Within r2SCAN, hexagonal Ti4RhC2S in P-6m2 is found to have a Ti 3d electron count per atom (filled states) of 2.8, a normalized first moment of the occupied Ti 3d projected density of states about EF of -2.94 eV, a Rh 4d electron count per atom (filled states) of 8.4, a normalized first moment of the occupied Rh 4d projected density of states about EF of -2.72 eV, a C 2p electron count per atom (filled states) of 3.4 and a normalized first moment of the occupied C 2p projected density of states about EF of -3.65 eV.
Within r2SCAN, YCuGa2 in R-3m is found to have an Y 4d electron count per atom (filled states) of 2.0, a normalized first moment of the occupied Y 4d projected density of states about EF of -2.06 eV, a Cu 3d electron count per atom (filled states) of 9.7, a normalized first moment of the occupied Cu 3d projected density of states about EF of -3.50 eV, a Ga 4s electron count per atom (filled states) of 1.1 and a normalized first moment of the occupied Ga 4s projected density of states about EF of -6.53 eV.
Within r2SCAN, orthorhombic Ba3Pd2Ag3 in Cmcm is found to have a Ba 5p electron count per atom (filled states) of 6.0, a normalized first moment of the occupied Ba 5p projected density of states about EF of -13.97 eV, a Pd 4d electron count per atom (filled states) of 9.7, a normalized first moment of the occupied Pd 4d projected density of states about EF of -2.29 eV, an Ag 4d electron count per atom (filled states) of 9.9 and a normalized first moment of the occupied Ag 4d projected density of states about EF of -4.81 eV.
Within r2SCAN, tetragonal MnRh5Pt2 in I4/mmm is found to have a Mn 3d electron count per atom (filled states) of 5.5, a normalized first moment of the occupied Mn 3d projected density of states about EF of -2.79 eV, a Rh 4d electron count per atom (filled states) of 8.2, a normalized first moment of the occupied Rh 4d projected density of states about EF of -2.81 eV, a Pt 5d electron count per atom (filled states) of 8.9 and a normalized first moment of the occupied Pt 5d projected density of states about EF of -3.74 eV.
Within r2SCAN, GdMg2Ag in Fm-3m is found to have a Gd 5d electron count per atom (filled states) of 3.2, a normalized first moment of the occupied Gd 5d projected density of states about EF of -1.39 eV, a Gd 4f electron count per atom (filled states) of 7.0, a normalized first moment of the occupied Gd 4f projected density of states about EF of -5.70 eV, an Ag 4d electron count per atom (filled states) of 9.8 and a normalized first moment of the occupied Ag 4d projected density of states about EF of -4.72 eV.
Within r2SCAN, rhombohedral Ni3Cu2Ge2 in R-3m is found to have a Ni 3d electron count per atom (filled states) of 8.9, a normalized first moment of the occupied Ni 3d projected density of states about EF of -2.13 eV, a Cu 3d electron count per atom (filled states) of 9.7, a normalized first moment of the occupied Cu 3d projected density of states about EF of -2.99 eV, a Ge 4s electron count per atom (filled states) of 1.5 and a normalized first moment of the occupied Ge 4s projected density of states about EF of -9.68 eV.
Li2La2Ge3 in Cmcm was studied in r2SCAN, where its La 5d electron count per atom (filled states) equals 2.2, its normalized first moment of the occupied La 5d projected density of states about EF equals -2.16 eV, its La 4f electron count per atom (filled states) equals 0.2, its normalized first moment of the occupied La 4f projected density of states about EF equals -1.49 eV, its Ge 4s electron count per atom (filled states) equals 1.4 and its normalized first moment of the occupied Ge 4s projected density of states about EF equals -8.26 eV.
Within r2SCAN, rhombohedral Tl2Ti(IO3)6 in R-3 is found to have an I 5p electron count per atom (filled states) of 2.2, an iodine 5p band centre (filled states only, valence band top at zero) of -5.16 eV, an O 2p electron count per atom (filled states) of 4.9 and an oxygen 2p band centre (filled states only, valence band top at zero) of -2.45 eV.